DFT results

compound	symmetry	system	functional	remark	surface formation energy [J m-2]
MgMo2O6	P42/mnm	(100) surface	r²SCAN+rVV10	-	1.2
ZnInAsSe3(011)	Pmn21, #31	-	r²SCAN+rVV10	may be polar	0.3
YThSi2	Pmma	(001) surface	r2SCAN	-	1.1
ThCr2Si2-type BaRu2As2	I4/mmm	(001) surface	r2SCAN	-	0.7